Task: estimate the scalar-relativistic MP2 result for the C–Ni pair (neutral atoms, isolated) (lowest-energy electronic solution found, head-on encounter, energy as ECM) (remark: not checked against measurements).
Answer: internuclear separation at closest approach for E = 30 eV 0.881 Å, internuclear separation at closest approach for E = 100 eV 0.689 Å, internuclear separation at closest approach for E = 300 eV 0.524 Å, internuclear separation at closest approach for E = 1000 eV 0.342 Å and internuclear separation at closest approach for E = 3000 eV 0.2119 Å

Q: What does scalar-relativistic r2SCAN give for an isolated pair of neutral Li and Sr atoms (lowest electronic state found, head-on collision, by centre-of-mass energy) (remark: not checked against measurements)?
A: The internuclear separation at closest approach for E = 1000 eV is 0.3024 Å and the internuclear separation at closest approach for E = 3000 eV is 0.1744 Å.